{"formula": "BaCaMg4As4", "sg": "Cmme", "xc": "PBEsol", "calculated VBM–CBM gap [eV]": 0.3}